DFT results

According to PBE0, KBrF₆ (#166) has a volume of 16.2 Å³/atom.
According to HSE06, BaPbBr₄ (#150) has a computed least direct gap of 3.65 eV.
According to r²SCAN, RbPd₃As₂ (#12) has a computed band gap of 0.00 eV.
According to r²SCAN, Li3NbO4 (P-3m1) has a formation energy of -2.60 eV/atom.